- SrCaGe in Pnma: DFT-r2SCAN κ_lat along the a axis at 300 K from the phonon Boltzmann equation in r2SCAN 1.71 W/m-K, κph(300 K) parallel to b from the Peierls–Boltzmann equation at the r²SCAN level 1.89 W/m-K, κph ∥ c (300 K, BTE, r2SCAN) 1.88 W/m-K, Λ50 at 300 K (phonon BTE, r2SCAN) 17.9 nm, directionally averaged lattice thermal conductivity κl at 300 K for a monoisotopic composition (Peierls–Boltzmann equation, r2SCAN) 1.86 W/m-K, Γ_4ph/Γ_total of heat-carrying phonons at 300 K (r2SCAN, BTE) 9.9 %
- BiScO4 in P21212, (010) surface: DFT-r2SCAN γ_surf 1.1 J/m²
- ordered In0.5Al0.5Sb in P-4m2: DD-r2SCANH with spin-orbit coupling energy by which the lowest direct gap exceeds the band gap with the DD-r2SCANH functional 0.00 eV
- BaV2O6 in Pbcn: DFT-r2SCAN magnetic moment per atom 0.0 μB per atom
- AuTl2Sn3 in Cm: DFT-r2SCAN D_calc 9.50 g/cm^3, formation energy ΔEcp relative to the most competing phases 45 meV/atom, E_coh 2.90 eV per atom, D(EF) 0.35 per eV per atom
- CsRe3O6F10 in P-1: r2SCAN with independent particles and HSE06's gap, where absorption reaches 1 per μm photon energy at α = 1 × 10⁴ cm⁻¹ 5.27 eV
- Al5As3Se3 in Cm, carriers: both: PBEsol, with HSE06's band energies (remark: not converged) μh (best axis, full matrix elements) 24 cm²/(V s)
- Cu2CdSnTeSe3 in Cm: DFT-r2SCAN Λ50 at 300 K (phonon BTE, r2SCAN) 130.0 nm, Γ_4ph/Γ_total of heat-carrying phonons at 300 K (r2SCAN, BTE) 16.4 %
- GdCo3Si2 in Imma: DFT-r2SCAN bulk modulus B0 179 GPa
- Ti6Al2C in Fm-3m: DFT-r2SCAN D_calc 4.21 g/cm^3, formation energy ΔEcp relative to the most competing phases 48 meV/atom, E_coh 5.21 eV per atom, D(EF) 1.16 per eV per atom
- Tc3Tl2S2 (001) in C2/m: r2SCAN+rVV10 γ_surf 0.7 J/m²
- Y4ThN5 in I4/mmm: DFT-r2SCAN bulk modulus B0 172 GPa
- InRuO4 in P21/c: DFT-HSE06 calculated band gap 1.8 eV
- LiScW2O8 in C2/c: r2SCAN+rVV10 D_calc 6.79 g/cm^3, formation energy ΔEcp relative to the most competing phases -41 meV/atom, E_coh 6.54 eV per atom
- Ba3CeSe7 in Imm2, temperature: 300, bands: hse06, doping: 19: r2SCAN's bands fitted to HSE06's (with spin-orbit coupling) HSE06+SOC band gap of the bands used (negative for band overlap) 1.58 eV
- Ag2MgSiS4 in I-42m: r2SCANh (remark: without LO-TO splitting) highest Γ-point phonon frequency 514 cm⁻¹